When HfScBeLuO₆ (P2₁, No. 4) is calculated with r2SCAN, the mean atomic volume is 11 A^3/atom.